{"compound": "amorphous In-Ga-Zn oxide (In:Ga:Zn = 3:1:2)", "system": "metal atom (of those within 4 Å) whose 1s level changes most at interstitial H (charge +1)", "method": "DFT-r2SCAN", "remark": "such values missed their lab check; a learned potential made the glass; some sites aren't minima in HSE06; some sites include a lasting rearrangement of the glass", "gallium-71 quadrupolar coupling magnitude C_Q averaged across 7 sites where the atom is gallium [MHz]": 16.9, "magnitude of the weakest ⁷¹Ga NMR quadrupolar coupling C_Q among 7 such Ga sites [MHz]": 8.3, "⁷¹Ga QCC magnitude (C_Q), max. of 7 sites where the metal is Ga [MHz]": 26.6, "1σ site-to-site scatter of the unsigned ⁷¹Ga quadrupole coupling C_Q (e²qQ/h) for 7 sites where the atom in question is Ga [MHz]": 6.7, "average absolute ⁷¹Ga C_Q of the 4 Ga sites with 4 O bonds [MHz]": 16.1, "average absolute ⁷¹Ga C_Q of the 3 Ga sites with 5 O bonds [MHz]": 17.8}
{"compound": "amorphous multicomponent oxide with In, Ga and Zn cations in a mole ratio of 1:1:4", "system": "nearest metal to an H on metal at an O vacancy holding two H (charge 0)", "method": "DFT-r2SCAN", "remark": "such values missed their lab check; a learned potential made the glass; some sites include a lasting rearrangement of the glass", "⁷¹Ga QCC magnitude (C_Q), max. of 4 sites where the metal is Ga [MHz]": 18.6, "1σ site-to-site scatter of the unsigned ⁷¹Ga quadrupole coupling C_Q (e²qQ/h) for 4 sites where the atom in question is Ga [MHz]": 5.7}